compound; symmetry; case; method; energy of substitution [eV]
yttrium scandium indium nitride YSc4In3N8; Pm; P substituting for N (PN) (site 5 of 8), 1 in 16; GGA-PBEsol; 2.3